First-principles data

| Formula | Space group | System | Method | Remark | Result |
|---|---|---|---|---|---|
| BaSi4O9 | P-6c2 | - | r2SCAN+rVV10 | - | bulk modulus 150 GPa |
| AlYCO | R-3m, rhombohedral | (01-12)-oriented surface | r²SCAN | - | ionization potential 3.58 eV |
| CoO2 | C2/m, monoclinic | - | r2SCAN+U | - | magnetic moment 0.00 μB/atom |
| GaSbTe | Pnma, orthorhombic | - | HSE06, with r2SCAN's spin-orbit correction | - | calculated band gap in the cell 0.79 eV |
| KBBr3 | P2_1/c, monoclinic | - | diffusion Monte Carlo on cohesion (with LDA's fixed nodes, against r2SCAN) | - | correction by diffusion Monte Carlo to the cohesive energy 0.05 eV per atom |
| Ru2Y2O7 | Fd-3m, cubic | - | r²SCAN | the magnetic order is undecided | magnetic moment 0.00 μB/atom |
| Ba2GaGe | Amm2 | - | r²SCAN | - | formation energy -0.59 eV/atom |
| FeGe2 | I4/mcm | - | r2SCAN+DMFT at 600 K with a fixed double counting | - | magnetic ions' share of the states at the poorer edge of the gap by DMFT, taken as 0 if there is no gap or a wide band sets it 0.00 %; mean lasting moment of the Fe atoms by DMFT 0.92 μB |